DFT results

[ωB97M-V//ωB97X-D3(BJ)] gaseous Sn(OH)(dmap), name: (1-dimethylamino-2-propoxo)(hydroxo)tin (remark: the ion is at best metastable): Sn 5p contribution to the orbital occupied by the extra electron in the rearranged anion = 90 %, O 2p contribution to the orbital occupied by the extra electron in the rearranged anion = 7 %, root-mean-square radius of the orbital occupied by the excess electron in the rearranged anion = 2.2 Å